Simulation summary

| Crystal | System | Functional | Remark | Bond length of the newly formed Si–F bond in the product state [Å] | Bond length of the newly formed O–H bond in the product state [Å] |
|---|---|---|---|---|---|
| amorphous SiO2 with 4.1 OH per nm² | etch step (*O)3Si(OH) + HF(g) + HF(g) → (*O)2SiF(OH) + *OH + HF(g) (HF breaking the Si-O back bond, with a second HF as the proton's relay), at a site where one Si atom starts bonded to O at 1.60, O at 1.63, O at 1.64, O at 1.64 Å, 1.45 nm² cell | r2SCAN+rVV10 | one patch of a glass that a learned potential made; one site of one small amorphous model; the surface is metastable, as it has a lower form | 1.60 | 0.96 |